Computed values

* IrLaI [P4/nmm, no. 129]: r²SCAN atomic volume 31 Å³/atom